Cs2CaSnBr6 (P4/mmm) (at 1 GPa) was studied in GGA-PBE, where its lattice parameter a equals 5.756 Å, its c equals 11.51 Å, its mass density equals 3.936 g/cm^3, its mean nearest-neighbour distance equals 3.097 Å, its minimum first-shell coordination distance d_min of Sn equals 2.878 Å and its distance from tin to the furthest atom in its first coordination sphere equals 2.927 Å.

ZrRuBi (P-62m) (at a pressure of 6 GPa) was studied in GGA-PBE, where its near-Fermi-level density of states (DOS, window half-width ≈ 0.2 eV) equals 0.640 states/eV per atom.